DFT results

Formula, Symmetry, System, Method, Result, observed
CdI2-type platinum diselenide, -, "(0001) biaxial strain, ε∥ = -2%", GFN1-xTB (tight binding), density of electronic states g(E) within roughly 0.4 eV on either side of the Fermi level 0.434 states/eV per atom, -
BaSrBiCl, P4/mmm, "(110) surface, 9.9 Å film", HSE, theoretical VBM–CBM gap 0.9 eV, -
PtSn3P2, P1, "Ge_P center (site 1 of 4), 8.33% Ge substitution", r²SCAN, density of electronic states g(E) within roughly 0.4 eV on either side of the Fermi level 0.179 states/eV per atom, -
h-tungsten(VI) oxide, P6/mmm, "Nb_W center, 16.7% Nb substitution", r²SCAN, unit-cell parameter a 7.449 angstrom; c-axis lattice parameter 3.833 angstrom; average distance from the dopant site to its 6 nearest neighbors 1.962 angstrom; ΔV_atom/V_atom 1.571 %, -
Hf2Ti3N5(001) slab, Immm, 22.9-Å-thick slab, GGA-PBE, density of electronic states g(E) within roughly 0.2 eV on either side of the Fermi level 0.457 states/eV per atom, -
LaPt2GeSi, P4/nmm, "(100) surface, 4.4 Å film", GGA-PBEsol, density of electronic states g(E) within roughly 0.2 eV on either side of the Fermi level 0.753 states/eV per atom, -
VNbC2(10-10) slab, R-3m, 5.3-Å-thick slab, GGA-PBEsol, density of electronic states g(E) within roughly 0.2 eV on either side of the Fermi level 0.495 states/eV per atom, -
Sb2SeSTe, P2/m, -, r2SCAN+rVV10, frequency of the highest optical mode at Γ in the computed cell 239.7 cm-1; enthalpy of mixing ΔH_mix from the R-3m end members Sb2Se2Te and Sb2S2Te 0.281 meV per atom, -
InGa3Te2Se2, P3m1, -, PBE+D3(BJ), theoretical largest energy gap near the Fermi level 0.347 eV; theoretical energy separation between the highest filled and lowest empty states 0.347 eV, -
H2CdO2, P-3m1, "two-dimensional crystal, 2-layer", HSE06@PBE, IP 5.7 eV, -
ThNi2, Fd-3m, -, GGA-PBEsol, density of electronic states g(E) within roughly 0.4 eV on either side of the Fermi level 0.999 states/eV per atom, -
antimony(III) telluride, R-3m, "two-dimensional crystal, 2-layer", PBE+D3(BJ), theoretical VBM–CBM gap 0.4 eV, "bulk Sb2Te3 (rhombohedral, R-3m): band gap 0.3 eV"